{"compound": "BN", "space_group": "F-43m", "system": "W on B's site, neutral, 1 unpaired electron", "method": "r²SCAN", "remark": "the force constants are rough", "W–N stretching force constant for the 2 nearest N neighbors [eV/Å²]": 29.8, "W–N stretching force constant for the 3rd to 4th nearest N atoms [eV/Å²]": 24.6}